According to r2SCAN meta-GGA, silica (SiO₂) (No. 122) (temperature: 600) has a largest principal value of the r2SCAN BTE lattice thermal conductivity tensor at 600 K of 4.91 W/(m·K), a directionally averaged lattice thermal conductivity κl at 600 K for a monoisotopic composition (Peierls–Boltzmann equation, r2SCAN) of 4.89 W/(m·K), a r2SCAN BTE 4ph share of heat-carrying phonon scattering at T = 600 K of 42.0 %, a mean free path above which phonons carry half of the heat at 600 K (Boltzmann transport, r²SCAN) of 2.9 nm, a phononic thermal conductivity κph parallel to the crystallographic a axis at 600 K from the BTE at the r2SCAN level of 4.91 W/(m·K) and a κ_lat,b (600 K, BTE, r2SCAN) of 4.91 W/(m·K). According to r2SCAN meta-GGA, lanthanum aluminate (LaAlO₃) (No. 74) (temperature: 600) has a largest principal value of the r2SCAN BTE lattice thermal conductivity tensor at 600 K of 6.02 W/(m·K), a directionally averaged lattice thermal conductivity κl at 600 K for a monoisotopic composition (Peierls–Boltzmann equation, r2SCAN) of 5.76 W/(m·K), a r2SCAN BTE 4ph share of heat-carrying phonon scattering at T = 600 K of 16.1 %, a mean free path above which phonons carry half of the heat at 600 K (Boltzmann transport, r²SCAN) of 1.8 nm, a phononic thermal conductivity κph parallel to the crystallographic a axis at 600 K from the BTE at the r2SCAN level of 6.02 W/(m·K) and a κ_lat,b (600 K, BTE, r2SCAN) of 5.37 W/(m·K).